First-principles data

hafnium niobium tantalum nitride (HfNb₂TaN₄) in #156, on the lattice of HfNb2VN4
functional: LDA
DOS within ~0.2 eV of E_F: 0.178 states/eV per atom

Si₃C in #115, +1.6% biaxial strain in the (001) plane
functional: PBEsol
remark: doubtful
room-temperature resistivity: 53.1 μΩ·cm

lanthanum indium sulfide (LaInS₂) in #166
functional: optB88-vdW
incompressibility: 42 GPa

In2GaP3 in P3m1, -1.5% biaxial strain in the (0001) plane
functional: GW (G₀W₀@PBE)
calculated energy band gap: 1.20 eV

Cd₃Zn₃S₂Se₄ in #156, +1.6% uniaxial strain along [1-100]
functional: Stillinger-Weber (force field)
remark: without LO-TO splitting
highest Γ-point phonon frequency: 417 cm^-1

strontium gallium oxide (SrGa₄O₇) in #15, -0.75% uniaxial strain along [010]
functional: SCAN0
calculated energy band gap: 5.39 eV

rutile VO₂ in #136, +0.75% biaxial strain in the (110) plane
functional: r²SCAN
out-of-plane strain ε_⊥ for the (110) orientation: -0.247 %

Ba₃SrHf₂Se₆S₂ in #5
functional: r²SCAN
max. Γ phonon freq. (computed cell): 351.9 cm^-1
alloy formation enthalpy from the C2 parent compounds Ba₃SrHf₂S₈ and Ba₃SrHf₂Se₈: -17.24 meV atom⁻¹

Ti₃Ru₃BP₂ in #189
functional: r²SCAN
E_form: -1.02 eV atom⁻¹

W₂Nb₂Ge₃Si₅ in #99
functional: PBEsol
remark: without LO-TO splitting
highest Γ-point phonon frequency: 363 cm^-1

cesium rhodium telluride (CsRhTe₂) in #166
functional: PBEsol
E_form: -0.61 eV atom⁻¹

intermetallic YAuCu in #107
functional: r²SCAN
mean atomic volume: 19.3 Å³/atom